tetragonal Zr2Si3C5 [#119]; MACE-MPA-0 (machine-learned potential); stiffness matrix element C44: 20.77 GPa; ν_VRH: 0.396; isotropic aggregate VP: 7.290 km/s; transverse sound velocity vt of the polycrystalline aggregate: 3.022 km/s; θD from the mean sound velocity: 437.0 K
rhombohedral Cd5Zn2Se7 [#160]; AM05; effective mass of electrons: 0.07 m₀
cubic Cu3IrIn8 [#221], at 1.5 GPa; r2SCAN; a: 6.277 Å; calculated density: 8.740 g/cm³; mean distance to the closest neighbouring atom: 2.716 Å; shortest Cu–neighbor distance in the first coordination shell: 2.716 Å; d_max from Cu to its first coordination shell: 2.716 Å; relative volume change: -1.806 %
rhombohedral Mg4Au3Ga [#166]; r2SCAN+D3(BJ); DOS near EF (about ±0.2 eV): 0.269 states/eV per atom
HfV2SnS8 [P2/m], spins ferromagnetic; HSE06+D3(BJ); DOS near EF (about ±0.4 eV): 0.110 states/eV per atom; spin polarization ratio near the Fermi energy: 43.13 %; highest spin moment of any atom: 1.184 Bohr magnetons
tetragonal TaW2Al5 [#123]; PBEsol; frequency of the lowest Γ-point optical mode (negative values denote imaginary frequencies): 82.68 1/cm; R(589 nm): 56.24 %; real refractive index (589 nm): 4.025; extinction coefficient k at 589 nm: 3.397; real refractive index (193 nm): 2.063; extinction coefficient k at 193 nm: 2.813
tetragonal CsMg4PAs2 [#123]; DD-r2SCANH; theoretical bandgap energy: 2.18 eV
FeIn2SnO6 [R3]; r2SCAN; highest spin moment of any atom: 3.655 Bohr magnetons
L10 TiRh, -1% biaxial strain in the (001) plane; HSE06; theoretical bandgap energy: 0.00 eV [expt.: unstrained TiRh (phase not stated): band gap 0 eV (a metal, no gap)]
orthorhombic Ca2GeSe4 [#65]; r2SCAN; theoretical bandgap energy: 0.00 eV
Ta4Ni [I4/m], on the lattice of Ta4Rh; r2SCAN; mean distance to the closest neighbouring atom: 2.775 Å; average Ni-site bond length (8 nearest neighbors): 2.775 Å
orthorhombic Au6Sn2Bi3Sb [#38], +1.6% uniaxial strain along [001]; PBEsol; DOS near EF (about ±0.4 eV): 0.431 states/eV per atom; E_strained − E_unstrained: 2.670 meV/atom; σ (uniaxial, tension positive): 2.081 GPa
rhombohedral Sr3Sb2O8 [#166]; HSE06; theoretical smallest valence-to-conduction band gap at the same k-point: 4.459 eV
tetragonal CdInGaGeN4 [#82], -2% uniaxial strain along [100]; MS0; effective mass of electrons: 0.09 m₀
ZrSnSSe3, two-dimensional crystal, +1% uniaxial strain in its plane, at right angles to a shortest lattice vector; HSE06; ionisation energy: 6.48 eV
triclinic C6H16O14 [#2]; HISS; effective mass of electrons: 0.68 m₀